Within one-shot HSE06 on r2SCAN+rVV10 orbitals and geometries, a Pca2_1 HfO2 (111) slab in vacuum (8 cation layers) (Ps along c, 1 × (F⁻ adsorbed on the + face, F replacing O on the − face) per cell of area 45 Å²) (remark: not checked against measurements; the k-mesh can miss a band edge) is found to have an EA (bulk band edge, positive polar face) of 2.56 eV and an electron affinity of the P− face measured from the bulk EC of 1.71 eV. An In atom (neighbours O at 2.09, 2.17, 2.25 and 2.31 Å; H at 2.09 Å; nearest metal In at 2.94 Å; 1.97 Å from the defect) with the most spin in its sphere at an O vacancy holding one H (charge 0; as H on metal; the missing O was bonded to 3 In and 1 Ga; nearest metals In at 2.0 Å, Ga at 2.1 Å, In at 2.2 Å, In at 2.3 Å and Zn at 3.2 Å) in amorphous In-Ga-Zn oxide (In:Ga:Zn = 3:1:2) was studied in LAK on r2SCAN geometries (remark: not checked against measurements; a learned potential made the glass; it may ionize in a larger cell; the isotropic part lacks core polarization; this form is never the stable one in HSE06), where its ¹¹⁵In Fermi contact hyperfine coupling equals 2300 MHz, its principal value of A(¹¹⁵In) with the smallest magnitude equals 2233 MHz, its ¹¹⁵In hyperfine interaction along the principal axis of second-strongest coupling equals 2235 MHz and its principal hyperfine parameter Aii of ¹¹⁵In (largest in magnitude) equals 2432 MHz. the aqueous cleavage of the Zn-O bond of Zn(OH)(H2O)2-OIn(OH)2(H2O) (a cluster model of an oxide of In, Ga, Zn or Sn, such as IGZO or ITO) by water (hydrolytic cleavage in neat water with 3 additional explicit waters) was studied in ωB97M-V/C-PCM//B3LYP-D4 (remark: this method missed its lab check; the change with temperature is unreliable; the metal has fewer neighbors than in many solids, so may react far more easily than its film; the metal may hold too few waters; ωB97M-V's barriers on metals are below measured ones; forms with a further bridge, which can be much lower, were left out), where its log10 of the Eyring rate constant per bond (s⁻¹) in pure water at 80 °C equals 6.1 and its log10 of the Eyring rate constant per bond (s⁻¹) in pure water at 160 °C equals 6.3. Within r2SCAN, cleavage along a (111) plane doped with Sn at Si sites in Si (Fd-3m) (Sn coverage 1.95 atoms nm⁻² or 1 per 4 primitive 1×1 cells, no net cell charge, cleavage through a 2.36 Å interlayer gap, Sn on the relaxed free surface after separation) (remark: may depend on the slab's thickness; may be a surface state) is found to have an ionization energy from the highest occupied level of the Sn-containing surface of 4.76 eV. A platinum-for-silicon substitution (Pt_Si) in WSi2 (I4/mmm) was studied in PBEsol + defect scattering theory (remark: not checked against measurements; only the initial slope, as a whole at.% may add far less; may not be converged with the cell's size), where its orientationally averaged specific residual resistivity (dilute limit) equals 144 μΩ cm per at.%. An O atom (bonded to 2 Si at 1.61 to 1.64 Å with an angle of 166°; 1.6 Å from the defect's centre; 0.3 Å into the amorphous SiO2 from the interface) at a Si dangling bond (backed by two Si and one O) (charge 0; spin moment 1 μB; 0.8 Å into the Si from the interface) in a stack of SiO2/Si(001) stack (structure 3) was studied in PBEsol ΔSCF on HSE06 geometries (remark: atoms' shifts narrowly missed their lab check; one small model of the interface; the mean of any spin-split line), where its ΔBE(O 1s) vs. the interior mean of defect-free amorphous SiO2 equals -1.03 eV. Within optB88-vdW//rev-vdW-DF2, CCHCHCCCHO adsorbed on the Rh(211) surface (remark: the same calculation in rev-vdW-DF2 missed its lab check) is found to have a formation energy referenced to gas-phase CH4, H2O and H2 of 6.22 eV. The reaction HfCp2Cl2 → HfC10H8Cl* + H* + H* + Cl* (in which further bonds part too; HfCp2Cl2 = dichlorobis(cyclopentadienyl)hafnium) on pristine W(110) (1.13 nm² supercell) was studied in r2SCAN+rVV10 (remark: this method missed its lab check on barriers; other bonds change too; the adsorbed molecule has a nearly broken bond; the saddle covers only part of the step; the saddle may be that of another motion), where its activation barrier from the adsorbed state equals 0.01 eV. CH2OH* → HCHO* + H* on Al/Sc-terminated Al3Sc(111) was studied in optB88-vdW//rev-vdW-DF2 (remark: not checked against measurements), where its reaction energy with each species adsorbed separately equals -1.21 eV. the intrinsic SF on (111) in random-alloy ZB Zn0.833Be0.167Se (segregation-free) was studied in PBEsol on r2SCAN geometries (remark: the same calculation in r2SCAN missed its lab check), where its fault energy γ equals 19.8 mJ/m². A Ga atom (neighbours O at 1.79, 1.93, 1.99, 2.00 and 2.02 Å; nearest metal Ga at 2.92 Å) in amorphous InGaZnO_x (In/Ga/Zn molar ratio 4/2/3) (non-defective cell, melt-quench realization 4) was studied in r2SCAN (remark: not checked against measurements; a learned potential made the glass), where its initial-state contribution to the Ga 1s binding energy shift from the average over Ga atoms in the defect-free film equals -0.35 eV. a shorted capacitor of polar (Pca21) ZrO2 (001) between Pd(111) electrodes (8 cation planes thick, fcc Pd strained to fit the film, abrupt single-domain model, polarization counted from cubic fluorite) was studied in TASK on r2SCAN+rVV10 geometries (remark: the same calculation in r2SCAN+rVV10 missed its lab check; the electrode is strained by up to 5.9%; includes any change in the interface's bonding), where its change in electron Schottky barrier height on polarization reversal (P away from minus toward the electrode) equals -0.36 eV. the acid dissociation [CoCl2(H2O)4]⁺ ⇌ [CoCl2(OH)(H2O)3] + H⁺ in water was studied in ωB97M-V/SMD//B3LYP-D4 with no outer waters and a literature proton hydration energy (remark: this method missed its lab check; the method's mean absolute error on like measurements is 4.1 log units; a closed shell was kept, though an open one is lower), where its pKa value at 25 °C equals -0.3 and its standard-state reaction Gibbs free energy (25 °C) equals -1.7 kJ/mol. Within r2SCAN, the La_Ti substitutional defect in the Ti3AlC(001)/m-HfO2(001)/Ti3AlC(001) heterostructure (7.5×10¹³ cm⁻² in the electrode's outermost atomic plane at interface 1, on a site with bonds to 4 Al, 1 C and 1 O) (remark: one site in one model; far spins add noise; not checked against measurements) is found to have a ΔEf at the electrode Fermi energy (reference states: dhcp-La, hcp-Ti) of 0.75 eV. Within r2SCAN+rVV10, a free-standing (10-10) film of 12 cation layers cut from α (corundum, R-3c) Al2O3 (indexed on a 4.8 × 4.8 × 13.0 Å cell, bare) (remark: not checked against measurements) is found to have a mean cation q_Bader (cation layer 1 from the surface, two-face average) of 2.49 e, a mean cation q_Bader (cation layer 2 from the surface, two-face average) of 2.51 e, a mean cation q_Bader (cation layer 3 from the surface, two-face average) of 2.51 e, a mean cation q_Bader (cation layer 4 from the surface, two-face average) of 2.52 e, a mean cation q_Bader (cation layer 5 from the surface, two-face average) of 2.52 e and a mean cation q_Bader (cation layer 6 from the surface, two-face average) of 2.52 e. gaseous ReO(NMe2)⁻ (doublet, anion of: (dimethylamido)oxorhenium) was studied in B2GP-PLYP-D3(BJ)//ωB97X-D3(BJ), where its electronic spin-state splitting E_quartet − E_doublet equals 0.35 eV. cyclo[CH2CH2CHCHCH] adsorbed on Si-terminated Mo3Si(110) was studied in rev-vdW-DF2, where its d_min(C–Mo), adsorbate C to surface Mo equals 2.66 angstrom, its d_min(C–Si), adsorbate C to surface Si equals 1.95 angstrom and its longest C-C bond length in the adsorbate equals 1.55 angstrom. Within HSE06 ΔSCF on r2SCAN geometries, Si on In's site next to interstitial O in bixbyite In2O3 (Ia-3) (charge +1, on the In site with 6 O at 2.13 to 2.23 Å, atom: In with 6 O at 2.11 to 2.51 Å, 3.2 Å from the defect) (remark: such values missed their lab check, which had only other elements) is found to have a ΔEB(In 3d) relative to the same site in the perfect lattice of 0.48 eV and an In 3d core-level binding energy shift relative to the average over In sites in the perfect crystal of 0.50 eV. Within r2SCAN+rVV10//rev-vdW-DF2, the dissociation of SiH3N(C(CH3)(NCH3))(CH3)* into SiH2N(C(CH3)(NCH3))(CH3)* and H* on Ru/Si-terminated RuSi(110) (CsCl structure) (remark: the same calculation in rev-vdW-DF2 missed its lab check; it probably has a faster way to split; no saddle was found on the path) is found to have a proposed-path barrier height above the adsorbed initial state of 0.31 eV and a maximum energy along the proposed reaction path, relative to the gas-phase reactant of -2.19 eV. Within r2SCAN, an O atom (bonded to 1 In, 1 Ga and 2 Zn; 3.28 Å from the defect) at an O vacancy (charge 0; the missing O was bonded to 2 Ga and 2 Zn; nearest metals Ga at 1.4 Å, Zn at 1.6 Å, Zn at 2.3 Å, Ga at 2.4 Å and Zn at 3.5 Å) in InGaZnO4 in the amorphous state (remark: not checked against measurements; a learned potential made the glass; with the core hole its sign may differ) is found to have an initial-state contribution to the O 1s binding energy shift from the average over O atoms in the defect-free film of 0.08 eV and an O 1s binding energy shift without final-state effects, relative to the same atom in the absence of the defect of -0.05 eV. The reaction CH3* + H* → CH4(g) (recombinative desorption) at two neighbouring rebonded atoms at a step's foot (Ge-CH3 and Ge-H) on Si(001)-(2×1):Cl surface with SB steps of the rebonded type, bare only at the reaction site (4.73 nm² surface cell) was studied in rev-vdW-DF2//r2SCAN+rVV10 (remark: r2SCAN+rVV10 missed its lab check on barriers; a state with two lone dangling bonds may have a lower, spin-polarized form), where its activation energy equals 2.17 eV and its barrier for the back reaction of the adsorbed products equals 1.23 eV. Within ωB97M-V/SMD//B3LYP-D4, the Si–O bond-breaking reaction in H2SO4-assisted aqueous hydrolysis of a low-k organosilicate, modeled by the Si(OSiH3)2(CH3)-OSiH3 cluster (explicit solvation by 3 extra waters, 1 molar etchant in preassociated form, associative channel) (remark: this method missed its lab check; the change with temperature is unreliable) is found to have a ΔG‡ at 80 °C (maximum rise in G from the reactants or any prior minimum) of 94.0 kJ/mol, a common logarithm of the transition-state theory (TST) rate per bond per second with 1 molar pre-associated etchant at 80 °C of -1.0, a ΔG‡ at 160 °C (maximum rise in G from the reactants or any prior minimum) of 109.2 kJ/mol and a common logarithm of the transition-state theory (TST) rate per bond per second with 1 molar pre-associated etchant at 160 °C of -0.2. an O vacancy in a stack of monoclinic HfO2(001) between TiN(111) electrodes (2.1 Å from the electrode's outer plane at interface 1, at a site bonded to 2 Hf + 1 Ti, 6.3×10¹³ per cm²) was studied in LAK (remark: one site in one model), where its electron transfer to the electrode from the defect (QTAIM/Bader), number of electrons equals -0.21. Within HSE06, interstitial H in rhombohedral LaAlO3 (R-3c) (in its lowest form at each charge) (remark: rough, as the host's stress is far from linear; not checked against measurements) is found to have a relaxation volume of the defect with charge +1, electron chemical potential at the VBM of 4.1 Å³, a trace of the relaxation volume tensor for q = +1, EF at the CBM of 2.7 Å³, a linear strain dependence of the formation energy under in-plane biaxial tension on (001), defect charge +1, Fermi level pinned at the valence band edge of -87 meV/%, a minimum ∂E_form/∂ε over orientations, uniaxial tension along [100] with lateral relaxation, charge state +1, Fermi level at Ev of -55 meV/% and a max. dE_f/dε over orientations (uniaxial stress ∥ [100], tensile ε > 0, q = +1, EF = E_VBM) of 46 meV/%.